Formula  Space group  System  Method  Remark  Result
Nb2O3  R-3  -  HSE06  -  a-axis lattice constant 8.037 angstrom; lattice parameter c 14.47 angstrom; density ρ 5.756 g cm⁻³; average nearest-neighbor distance ⟨d$_{NN}$⟩ 2.011 angstrom; shortest interatomic distance d$_{min}$ 1.890 angstrom
trinickel aluminide  Pmmn  (100) facet, 8.1 Å thick  LDA  doubtful: it includes the strain energy of another functional's geometry  E$_{surf}$ 2.33 J m-2
Au2 Si2 Sm1  I4/mmm  -  PBEsol  -  magnetic moment per atom 1.14 μB/atom
magnesium aluminum oxide  I4$_1$/amd  germanium substituting for magnesium (Ge$_\text{Mg}$), site fraction 1/4  PBE0-1/3  -  computed largest eigenvalue gap in the neighborhood of the Fermi level 4.741 eV; computed HOMO-LUMO energy gap ΔE$_{HL}$ 4.741 eV
Ti5Pt5Ge2Si3  Imm2  neutral Ti vacancy (site 1 of 3), 30-atom cell, from the pure elements  PBEsol  -  ΔE$_f$ 4.52 eV
Al1 C2 Mg1 V4  P$\bar{6}$m2  (11$\bar{2}$0) facet, 5.8 Å thick  HSE06  doubtful: it includes the strain energy of another functional's geometry  E$_{surf}$ 2.66 J m-2
SrLaFeSnO6  Pc  Zn substituting for Fe, 1 in 4  AM05  not the ground state  total spin magnetic moment of the cell 14 μ_B; highest spin magnetic moment among all atomic sites 3.708 μ_B
ordered YGa$_2$Sc$_{0.5}$Al$_{0.5}$N$_4$  Amm2  -  HSE06  -  median optical transition energy E$_{med}$ 7.650 eV; energy relative to the composition-weighted average of YGa$_2$AlN$_4$ and YGa$_2$ScN$_4$ in their Pmm2 forms 6.260 meV per atom
Cu2 Mn1 S4 Zr1  Fmm2  neutral copper-on-zirconium antisite (Cu$_\text{Zr}$), 32-atom simulation cell  PBEsol  -  mean radial displacement of the defect's first coordination shell (positive outward) -0.155 angstrom; maximum displacement of a host atom from its unrelaxed position 0.169 angstrom
As4 La2 Mn1 Pt3  P$\bar{4}$m2  neutral platinum monovacancy (V$_\text{Pt}$) (4-fold site), 30 atoms per supercell, pure elements as reference  vdW-DF-cx  not the ground state; doubtful: it includes the strain energy of another functional's geometry  ΔE$_f$ 1.01 eV
Co3 Fe1  I4/mmm  -  PBEsol  -  electronic DOS in a window of about ±0.4 eV centered on the Fermi energy 1.185 states/eV per atom; DOS spin polarization near E$_F$ -36.98 %; highest spin magnetic moment among all atomic sites 2.554 μ_B
Ag1 Mg2 Y1  F$\bar{4}$3m  neutral interstitial carbon atom (C$_\text{i}$), 32-atom simulation cell  r2SCAN  -  maximum displacement of a host atom from its unrelaxed position 0.401 angstrom
C3 Ge4 Si7  Cm  -  HSE06  -  electronic DOS in a window of about ±0.4 eV centered on the Fermi energy 0.045 states/eV per atom
Al1 Ba1 Ga3  I4mm  (100) facet, 6.8 Å thick  HSE06  -  electronic DOS in a window of about ±0.2 eV centered on the Fermi energy 0.480 states/eV per atom
Pb3 S1 Te3 Zn1  Amm2  -  HSE06  -  computed band gap 1.17 eV
MnPdTe4  C2/m  -  HSE06  -  electronic DOS in a window of about ±0.2 eV centered on the Fermi energy 0.339 states/eV per atom; DOS spin polarization near E$_F$ 27.97 %; highest spin magnetic moment among all atomic sites 3.839 μ_B
chalcopyrite cadmium silicon diarsenide  I$\bar{4}$2d  strontium substituting for cadmium (Sr$_\text{Cd}$), site fraction 1/8  LDA  doubtful: it includes the strain energy of another functional's geometry  energy of substitution -0.50 eV
In4Se3S  -  neutral In vacancy (site 8 of 8) in a sheet, 32-atom cell  PBEsol  doubtful  E$_{vac}$ − E$_{VBM}$ 5.75 eV
Co1 Hf4 Zr1  P4/mmm  -  PBEsol  -  electronic DOS in a window of about ±0.4 eV centered on the Fermi energy 1.146 states/eV per atom
Ba2 Cu1 Pt1 Sb2  P$\bar{6}$m2  neutral antimony monovacancy (V$_\text{Sb}$) (next to 3 Cu), 24 atoms per supercell, pure elements as reference  HSE06  doubtful: it includes the strain energy of another functional's geometry  ΔE$_f$ 2.87 eV
Ag1 Ba1 Si1  Immm  (100) facet, 6.7 Å thick  BLYP  -  vacuum work function 2.44 eV
Co2 Ni3 Pt5  C2/m  -  PBEsol  -  shortest interatomic distance d$_{min}$ 2.602 angstrom
ordered MoS$_{0.5}$Te$_{1.5}$  P3m1  neutral tellurium monovacancy (V$_\text{Te}$) (site 2 of 3), 24 atoms per supercell, pure elements as reference  r2SCAN+rVV10  doubtful: it includes the strain energy of another functional's geometry  ΔE$_f$ 2.54 eV
tricopper germanide  P6$_3$/mmc  (10$\bar{1}$0) facet, 13.6 Å thick  HSE06  doubtful: it includes the strain energy of another functional's geometry  E$_{surf}$ 1.08 J m-2
Al1 Si5 Sr4 Zn2  P$\bar{6}$m2  neutral silicon monovacancy (V$_\text{Si}$) (site 2 of 4), 36-atom simulation cell  HISS  -  electronic DOS in a window of about ±0.4 eV centered on the Fermi energy 0.209 states/eV per atom
ordered Hf$_{0.5}$Ti$_{0.5}$NbGe  Fmm2  -  LDA  -  electronic DOS in a window of about ±0.4 eV centered on the Fermi energy 0.561 states/eV per atom
Sn4 Ti5  P6$_3$/mcm  neutral titanium monovacancy (V$_\text{Ti}$) (7-fold site), 36-atom simulation cell  HSE06  -  electronic DOS in a window of about ±0.4 eV centered on the Fermi energy 0.573 states/eV per atom
ordered Hf$_{0.25}$Ti$_{1.75}$N  Imm2  neutral nitrogen monovacancy (V$_\text{N}$) (site 2 of 3), 36 atoms per supercell, pure elements as reference  HSE06  doubtful: it includes the strain energy of another functional's geometry  ΔE$_f$ 4.41 eV
Bi4Si3O12  I-43d  Re substituting for Bi, 1 in 8  r2SCAN+SOC  -  total spin magnetic moment of the cell 1.953 μ_B; highest spin magnetic moment among all atomic sites 1.729 μ_B; maximum on-site orbital magnetic moment (absolute value) 0.144 μ_B
C5 Mo4 Si1 W2  P3m1  -  HSE06  -  electronic DOS in a window of about ±0.4 eV centered on the Fermi energy 0.244 states/eV per atom; polycrystalline shear modulus in the Voigt-Reuss-Hill approximation 226.2 GPa; polycrystalline Young's modulus (Hill) 560.9 GPa; stiffness matrix element C11 590.5 GPa; stiffness matrix element C12 251.0 GPa; stiffness matrix element C13 195.8 GPa
Ti3IrCo2  P-3m1  -  HSEsol  -  magnetic moment per atom 0.44 μB/atom
YHBrI  -  neutral Br vacancy in a sheet, 36-atom cell  r2SCAN+rVV10  -  total spin magnetic moment of the cell 1 μ_B